gas-phase ligand exchange Zr(N(CH3)2)4 + Zn(C2H5)2 → Zr(N(CH3)2)3(C2H5) + Zn(N(CH3)2)(C2H5)
functional: ωB97X-D3(BJ)
length of the first reactant's zirconium–nitrogen bond undergoing reaction: 2.05 angstrom
Mayer bond index for the Zr-N bond that reacts in the first reactant: 0.90
atomic charge of Zr in the first reactant from Hirshfeld population analysis: 0.67 e
Zn–C bond length (reacting bond, second reactant): 1.96 angstrom
Mayer bond order of the reacting Zn-C bond in the second reactant: 0.97
Hirshfeld atomic charge q(Zn) in the second reactant: 0.48 e